DFT results

titanium mononitride (TiN) (space group Fm-3m, no. 225), vanadium on the Ti site | PBEsol on r²SCAN geometries | local magnetic moment on V 0 μB
hafnium mononitride (HfN) (space group Fm-3m, no. 225), vanadium diffusing by the vacancy mechanism, Hf-site substitutional–vacancy pair, vacancy also on the Hf site | optB86b-vdW on r²SCAN geometries | m_V at the TS 0 μB